{"formula": "amorphous InGaZnO4", "case": "Ga atom (neighbours O at 1.79, 1.83 and 1.88 Å; H at 1.64 Å; nearest metal Ga at 2.94 Å; 1.64 Å from the defect) at an O vacancy holding one H (charge -1; as H on metal; the missing O was bonded to 1 In, 2 Ga and 1 Zn; nearest metals Zn at 1.8 Å, Ga at 2.2 Å, Ga at 2.4 Å, In at 2.5 Å and Ga at 2.9 Å)", "xc": "HSE06 on r²SCAN geometries", "remark": "such values missed their lab check; a learned potential made the glass; it may ionize in a larger cell; metals trap two of the electrons, and in HSE06 such forms are almost never as stable as charge +1; includes a lasting rearrangement of the glass", "⁷¹Ga quadrupole coupling constant (C_Q) [MHz]": 20.4, "electric-field-gradient (EFG) asymmetry η": 0.51}
{"formula": "diamond-cubic germanium", "case": "substitutional carbon dopant paired with a single vacancy, total magnetization (μB): 0 for q = 0, 1 for q = -1", "xc": "DD-r²SCAN", "remark": "the spin is unsure; may be a broken-symmetry spin state", "trap level Et − Ev (0/-1) [eV]": 0.16, "trap depth Ec − Et (0/-1) [eV]": 0.54}
{"formula": "pristine Ru(0001)", "case": "surface Ru atom (bonded to 9 Ru, and to C of the adsorbate; 0.1 Å above the adsorbate-free surface's top heavy atom; one of 2 alike) beside intact adsorbed CH2, adsorbed at an areal density of 0.99/nm²", "xc": "PBEsol ΔSCF on r²SCAN+rVV10 geometries", "ruthenium 3d5/2 electron binding energy below the Fermi level after calibration against a single experimental peak [eV]": 279.76, "Ru 3d5/2 core-level shift with respect to the substrate line [eV]": -0.23}
{"formula": "Si(OEt)4 adsorbed on Mo(110), with half a layer of O in threefold hollows (2×1)", "case": "coverage 0.89 per nm², reacted: split into SiC6H15O3 (on Mo and O) and C2H5O (on Mo), 1 Si-O bond opened", "xc": "r²SCAN+rVV10", "remark": "not checked against measurements; other products may be lower", "E_ads for reactive adsorption from the gas phase (negative if exothermic) [eV]": -2.77}